Computed values

Crystal, Space group, Method, Magnetic moment [Bohr magnetons per atom]
MnBr2, "P2/m, monoclinic", r2SCAN+rVV10, 0.83